Computed values

| crystal | symmetry | theory | remark | highest Γ-point phonon frequency [cm⁻¹] |
|---|---|---|---|---|
| CoPtZrHf | F-43m | MACE-MPA-0 (machine-learned potential) | without LO-TO splitting | 168 |
| CoWSi | F-43m | GGA-PBEsol | without LO-TO splitting | 337 |
| HgMg<sub>4</sub>Te<sub>5</sub> | R-3m | GGA-PBEsol | without LO-TO splitting | 271 |
| SnSc<sub>2</sub>MgN<sub>4</sub> | Pmm2 | GGA-PBEsol | without LO-TO splitting | 657 |